{"formula": "cubic hafnium carbide", "sg": "Fm3̄m", "case": "Ta_Hf, rich limits from the elemental reference phases or the onset of spontaneous vacancy formation, neglecting secondary compound phases", "xc": "PBEsol on r²SCAN geometries", "remark": "not checked against measurements", "heat of solution of bulk tantalum at the Hf-rich limit [eV]": -0.53, "heat of solution of bulk tantalum at the C-rich limit [eV]": -1.75}